DFT results

We ran r²SCAN+rVV10//rev-vdW-DF2 on the dissociation of adsorbed N2H4 into 2 adsorbed NH2 on Ir(211) at a Cp precoverage of 1.6 nm⁻² (A = 1.82 nm²) (remark: not checked against measurements) and found that its reaction energy with each species adsorbed separately is -2.63 eV.

When the reaction NH3* → NH2* + H* on Al-terminated D023-ZrAl3(110) is calculated with rev-vdW-DF2 (remark: not checked against measurements), the reaction energy with each species adsorbed separately is -0.88 eV.

We ran RPBE//rev-vdW-DF2 on the Langmuir–Hinshelwood step NH3* + F* → NH2* + HF* on the (111) surface of Rh precovered with 11.9 F per nm² (A = 1.01 nm²) (remark: not checked against measurements; an adsorbed state may be short-lived; the layer rearranges into a higher form than its reference, and a lower one may exist) and found that its reaction energy with each species adsorbed separately is -0.13 eV.

We ran rev-vdW-DF2 on the reaction AlH(dmap)* → Al(dmap)* + H* on Al/Cu-terminated θ-CuAl2(101) (dmap: 1-dimethylamino-2-propoxide) (remark: this method puts whole depositions too far uphill) and found that its reaction energy with each species adsorbed separately is -0.12 eV.